Simulation summary

* CaRhSn2 (space group Cmcm), r2SCAN structure, axes a < c < b: r2SCAN + Boltzmann transport with a constant relaxation time (remark: this method missed its lab check on Hall coefficients for a constant mean free path; a component's sign depends on the scattering that is assumed) ordinary low-field Hall coefficient RH for B ∥ a at 295 K (negative for electrons) 2.10 ×10⁻¹⁰ m³/C, low-field ordinary Hall constant at 295 K for a field applied along the b direction (positive if hole-like) 5.41 ×10⁻¹⁰ m³/C, initial slope dρ_H/dB of the ordinary Hall resistivity at 295 K for B ∥ c (negative if electron-like) 3.61 ×10⁻¹⁰ m³/C, direction-averaged initial slope dρ_H/dB of the ordinary Hall resistivity at 295 K (negative if electron-like) 3.71 ×10⁻¹⁰ m³/C